First-principles data

| Crystal | System | Theory | Remark | Energetically favored charge state with E_F at the VBM of silicon [e] | Stable charge state with the Fermi level at the conduction band minimum of Si [e] |
|---|---|---|---|---|---|
| vacant Si site near the SiO2/Si(001) interface (structural model 3) | 2.1 Å into the Si from interface 1, at a site bonded to 4 Si | r2SCAN meta-GGA | one site in one model; shallow levels aren't counted; the defect moves or rebonds away from this site; includes a wider rearrangement of the stack; its rebonding leaves an atom further out short of a bond | 1 | -1 |
| regular Si-Si bond near the Si4O5N2/Si(001) interface with an F atom added | 0.1 Å into the amorphous Si4O5N2 from interface 2 | HSE06 hybrid DFT | one site in one model; shallow levels aren't counted; the defect moves or rebonds away from this site; includes a wider rearrangement of the stack; its depth differs with its charge | 1 | -1 |
| near-interface Si vacancy in Si2N2O/Si(001) | 9.0 Å into the Si from interface 2, at a site bonded to 4 Si | HSE06 hybrid DFT | one site in one model; shallow levels aren't counted; a nearby site is lower; a lower state of another sort isn't counted; the defect moves or rebonds away from this site; a broken-symmetry spin state | 1 | -2 |